Computed values

compound; symmetry; case; functional; remark; result; experimental value
α-CdP2; -; Fe_P (site 1 of 2), 1-in-16 replacement; hybrid DFT (HSE06); -; "calculated maximum bandgap in the neighbourhood of the Fermi energy 1.190 eV; calculated E_gap (HOMO-LUMO) 1.190 eV; net μ_spin per cell 3 Bohr magnetons; maximum local spin moment 3.029 Bohr magnetons"; undoped CdP2 (phase not stated): band gap 2.02 eV
Hg1 Mg1 S2 (010); Cm; 7.6 Å thin film; hybrid DFT (HSE06); doubtful: it includes the strain energy of another functional's geometry; surface energy γ 0.3 J/m²; -
Cr1 Ga1 Ni14; P4/mmm; -; DFT (r2SCAN); -; "DOS within ~0.4 eV of EF 1.110 states/eV per atom; spin polarization near EF -44.14 %; maximum local spin moment 2.716 Bohr magnetons"; -
CeRu2P2; I4/mmm; neutral Ru vacancy, 25-atom cell, from the pure elements; DFT-PBEsol; -; formation enthalpy 1.6 eV; -
monoclinic BaCO3; P21/m; neutral C vacancy, 40-atom cell, from the pure elements; DFT (r2SCAN); -; formation enthalpy 6.9 eV; -
Cu1 Pt2; -; (0001) thin film, approximately 13 Å thick, with Ni on the outermost Pt sites; DFT (r2SCAN); doubtful; DOS within ~0.2 eV of EF 0.634 states/eV per atom; -
TlCrOsO6; P312; -; HISS; -; maximum local spin moment 2.400 Bohr magnetons; -
Co3N; P6322; Ge substituting for Co, 1 in 18; SOGGA; -; "DOS within ~0.4 eV of EF 1.210 states/eV per atom; spin polarization near EF -46.87 %; net μ_spin per cell 12.97 Bohr magnetons; maximum local spin moment 1.172 Bohr magnetons"; -
Zr3RhGa5; P-62m; (10-10) surface, 22.9 Å film; PET-OMat-S (machine-learned potential); -; surface energy γ 1.4 J/m²; -
Mo5 Nb4 W1 (110); P4/mmm; 9.0 Å thin film; DFT (r2SCAN); doubtful; DOS within ~0.2 eV of EF 0.709 states/eV per atom; -
N4 P1 Sb1 U4; Cmmm; -; HISS; -; maximum local spin moment 1.486 Bohr magnetons; -
Au2Ag7InSn2; P3m1; neutral N interstitial, 48-atom cell, from the pure elements; r2SCAN+SOC; doubtful: it includes the strain energy of another functional's geometry; formation enthalpy 1.8 eV; -